compound & symmetry & functional & result \\
\hline
FeGaMnO$_{4}$ & #74 & r2SCAN+U & volume per atom 10.8 Å3/atom \\
Eu$_{2}$ORb$_{2}$Te$_{2}$ & #139 & r2SCAN+rVV10 & formation energy -1.93 eV atom⁻¹ \\
RbLiTe & P4/nmm & HSE06, on r2SCAN+rVV10's cells & linear pressure coefficient of E$_{g}$ from HSE06 170 meV per GPa; volume deformation potential a$_{V}$ of the HSE06 gap -3.54 eV \\
Li$_{3}$O$_{13}$Sb$_{5}$ & #1 & DFT (r2SCAN) & calculated min. direct gap 3.13 eV \\